a-InGaZnO4 (cooling rate 270 K/ps), O atom (bonded to 3 In and 1 Ga; 2.52 Å from the defect) at an O vacancy holding one H (charge +1; as H on metal; the missing O was bonded to 2 In, 1 Ga and 1 Zn; nearest metals In at 2.0 Å, Zn at 2.2 Å, In at 2.8 Å, Ga at 3.3 Å and Ga at 3.5 Å) by HSE06 on r2SCAN geometries (remark: such values missed their lab check; a learned potential made the glass; includes a lasting rearrangement of the glass) -> C_Q(¹⁷O) -2.35 MHz